Simulation summary

1. barium tin sulfide BaSn3S4 (R3m): r2SCAN+rVV10, averaged at 300 K average hole effective mass 0.45 m0
2. beryllium indium gallium selenide BeInGaSe4 (I-4): r2SCAN smallest direct gap of the r2SCAN band structure underlying the model 2.02 eV
3. CaGeB (P-6m2): r2SCAN magnetic moment 0.00 μ_B/atom
4. Ba2HfSi2O8 (P4bm): at 0 K, r2SCAN maximum clamped Pockels coefficient r^S 8.65 pm/V, n³r^S in the optimum orientation 46.9 pm/V, maximum ratio of clamped n³r to the dielectric constant in the field direction 2.05 pm/V
5. intermetallic Sc2BeAl (Fm-3m): r2SCAN logarithmic average phonon frequency ω_log 25.7 meV, λ_ep⟨(ħω)²⟩ with the r²SCAN functional 250 meV²
6. CaSb2Se2S2 (R-3m), start: r²SCAN: G₀W₀@r2SCAN min. E_g^dir (G0W0, r2SCAN start) 1.16 eV, lowest direct bandgap relative to the fundamental bandgap (one-shot GW from r2SCAN) 0.00 eV
7. NaMnP (P4/nmm): HSE06 theoretical band gap 1.68 eV
8. Cd2PtTe2Br4 (R-3m): vdW-DF3-opt2 volume 28.4 A^3/atom
9. lithium hydride Li4H3 (P-3m1): r2SCAN+rVV10 formation energy per atom -0.35 eV/atom
10. CsAsF4 (P21): r2SCAN, of the electrons alone, at long wavelengths index of refraction (n) 1.468, birefringence Δn 0.062
11. GeAsTe (P3m1): r2SCAN theoretical density 6.56 g/cm3, decomposition energy ΔE_d (compound minus competing phases) 215 meV atom⁻¹, cohesive energy of the solid 2.85 eV/atom, density of states at the Fermi level 0.44 per eV per atom
12. KNa3(SO4)2 (P-3): r2SCAN volume 12.9 A^3/atom